{"compound": "orthorhombic Fe3CoNi3", "space_group": "Imm2, orthorhombic", "method": "PET-OMat-S (machine-learned potential)", "formation energy [eV per atom]": -0.01}
{"compound": "trigonal HfZrTiSe6", "space_group": "P3m1, trigonal", "method": "DFT-r2SCAN", "formation energy [eV per atom]": -1.07}
{"compound": "Ru4GeP", "space_group": "P4mm", "method": "DFT-r2SCAN", "formation energy [eV per atom]": -0.11}
{"compound": "rhombohedral ordered ScIn0.5Ga0.5O3", "space_group": "R3, rhombohedral", "system": "R3 site ordering, fraction of unlike pairs = 12%", "method": "DFT-PBE", "formation energy [eV per atom]": -2.58}
{"compound": "hexagonal TaCo6Ge6", "space_group": "P6/mmm, hexagonal", "method": "DFT (LDA)", "remark": "doubtful: it includes the strain energy of another functional's geometry", "formation energy [eV per atom]": -0.29}
{"compound": "cubic ordered AgMg0.5Zn0.5H3", "space_group": "Fm-3m, cubic", "method": "DFT-PBEsol", "formation energy [eV per atom]": 0.44}
{"compound": "tetragonal TiWRu2", "space_group": "P4/mmm, tetragonal", "method": "DFT-PBE", "formation energy [eV per atom]": -0.25}
{"compound": "monoclinic HfSi3O8", "space_group": "P2, monoclinic", "method": "DFT-PBE", "formation energy [eV per atom]": -2.72}
{"compound": "tetragonal CoRuCuAl", "space_group": "I-4m2, tetragonal", "method": "DFT (LDA)", "remark": "doubtful: it includes the strain energy of another functional's geometry", "formation energy [eV per atom]": -0.08}
{"compound": "CuZr", "space_group": "Pm-3m", "method": "MACE-MPA-0 (machine-learned potential)", "formation energy [eV per atom]": -0.11}
{"compound": "B4N3As", "space_group": "Pmm2", "method": "PET-OMAD-S (machine-learned potential)", "formation energy [eV per atom]": -0.53}
{"compound": "NbPtTe4", "space_group": "P2/m", "method": "PET-OMat-S (machine-learned potential)", "remark": "doubtful: it includes the strain energy of another functional's geometry", "formation energy [eV per atom]": -0.27}
{"compound": "trigonal Ga6NP3Sb2", "space_group": "P3m1, trigonal", "method": "DFT-PBE", "formation energy [eV per atom]": -0.12}
{"compound": "cubic YHfFe4", "space_group": "F-43m, cubic", "method": "DFT-r2SCAN", "remark": "doubtful: it includes the strain energy of another functional's geometry", "formation energy [eV per atom]": -0.06}
{"compound": "rhombohedral PtGaAl", "space_group": "R-3m, rhombohedral", "method": "RPBE", "remark": "doubtful: it includes the strain energy of another functional's geometry", "formation energy [eV per atom]": -0.66}
{"compound": "GeHf5N8", "space_group": "R-3m", "method": "PET-OMat-S (machine-learned potential)", "formation energy [eV per atom]": -1.33}
{"compound": "hexagonal ordered GaTe0.5Se0.5", "space_group": "P-6m2, hexagonal", "method": "PBE+D3(BJ)", "formation energy [eV per atom]": -0.40}
{"compound": "orthorhombic GeSi2", "space_group": "Imm2, orthorhombic", "method": "DFT-PBE", "formation energy [eV per atom]": 0.02}
{"compound": "Nb3Sb", "space_group": "Pm-3n", "method": "PET-OMAD-S (machine-learned potential)", "formation energy [eV per atom]": -0.33}
{"compound": "Ge2BiIn3Se8", "space_group": "C222", "method": "RPBE", "remark": "doubtful: it includes the strain energy of another functional's geometry", "formation energy [eV per atom]": -0.22}
{"compound": "orthorhombic BAl6PAs6", "space_group": "Imm2, orthorhombic", "method": "DFT-PBE", "formation energy [eV per atom]": -0.35}
{"compound": "Si8CGe7", "space_group": "C2", "method": "DFT (LDA)", "remark": "doubtful: it includes the strain energy of another functional's geometry", "formation energy [eV per atom]": 0.09}
{"compound": "rhombohedral HgAsSe2", "space_group": "R-3m, rhombohedral", "method": "DFT-r2SCAN", "formation energy [eV per atom]": -0.02}
{"compound": "TaSbO5", "space_group": "I4mm", "method": "DFT-PBE", "formation energy [eV per atom]": -1.91}
{"compound": "orthorhombic SrHf7", "space_group": "Pmm2, orthorhombic", "method": "MS2", "remark": "doubtful: it includes the strain energy of another functional's geometry", "formation energy [eV per atom]": 0.29}
{"compound": "Ge8S3Se5", "space_group": "P2/m", "method": "TPSS", "remark": "doubtful: it includes the strain energy of another functional's geometry", "formation energy [eV per atom]": -0.23}
{"compound": "tetragonal BiNO4", "space_group": "I41/amd, tetragonal", "method": "RPBE", "remark": "doubtful: it includes the strain energy of another functional's geometry", "formation energy [eV per atom]": -0.09}
{"compound": "rhombohedral Sr2N", "space_group": "R-3m, rhombohedral", "method": "rev-vdW-DF2", "remark": "doubtful: it includes the strain energy of another functional's geometry", "formation energy [eV per atom]": -0.69}
{"compound": "rhombohedral Li4CoAuIn2", "space_group": "R3m, rhombohedral", "method": "DFT-PBEsol", "formation energy [eV per atom]": -0.25}
{"compound": "A15 Nb3Ir", "method": "DFT-PBEsol", "formation energy [eV per atom]": -0.42}
{"compound": "tetragonal ordered InSb0.5As0.5", "space_group": "P-4m2, tetragonal", "method": "PBE+D3(BJ)", "formation energy [eV per atom]": -0.10}
{"compound": "trigonal W2MoN3", "space_group": "P3m1, trigonal", "method": "PET-OMAD-S (machine-learned potential)", "formation energy [eV per atom]": -0.27}